Calculated properties

an O vacancy with added NH near the interface of amorphous SiO2 on amorphous InGaZnO4 (model 2), 1.3 Å into the amorphous InGaZnO4 from interface 2 by HSE06 hybrid DFT (remark: one site in one model; the passivant doesn't stay bonded at the defect; includes a wider rearrangement of the stack; an unsure charge correction; its depth differs with its charge; this method missed its lab check) => transition level above valence band of amorphous InGaZnO4 (+4/+2) 1.37 eV
an O vacancy with added Se near the interface of amorphous Al2O3 on amorphous InGaZnO4, 0.6 Å into the amorphous Al2O3 from interface 1 by HSE06 hybrid DFT (remark: one site in one model; includes a wider rearrangement of the stack; this method missed its lab check) => transition level above valence band of amorphous InGaZnO4 (+2/0) 2.26 eV